{"compound": "orthorhombic NbMoCuAl5", "space_group": "Pmm2", "method": "GGA-PBEsol", "computed band-gap energy [eV]": 0.00}
{"compound": "monoclinic Ba2Al2O5", "space_group": "C2/m", "method": "PET-OMAD-S (machine-learned potential)", "bulk modulus B [GPa]": 109}
{"compound": "monoclinic Lu2HfZrN2O4", "space_group": "C2", "method": "MACE-MPA-0+D3(BJ) (machine-learned potential)", "cell volume per atom [Å³/atom]": 12.9}
{"compound": "monoclinic BaLaI5", "space_group": "C2/c", "method": "HSE", "formation energy from the elements [eV/atom]": -1.92}
{"compound": "rhombohedral Sr2AsI", "space_group": "R-3m", "method": "r2SCAN+SOC", "cell volume per atom [Å³/atom]": 36.2}
{"compound": "tetragonal BaPbF4", "space_group": "P4/mmm", "method": "GGA-PBEsol", "formation energy from the elements [eV/atom]": -3.12}
{"compound": "Al3P2As", "space_group": "Imm2", "system": "+1.5% biaxial strain in the (100) plane, other dimensions held", "method": "GFN1-xTB (tight binding)", "strain energy [meV atom⁻¹]": 4.789, "average in-plane stress (σ_xx + σ_yy)/2 (tensile > 0) [GPa]": 2.285}
{"compound": "Ti4ZrN4", "space_group": "I4/m", "system": "-3% biaxial strain in the (001) plane", "method": "GGA-PBEsol", "remark": "without LO-TO splitting", "highest-frequency Γ mode without LO–TO splitting [cm⁻¹]": 663}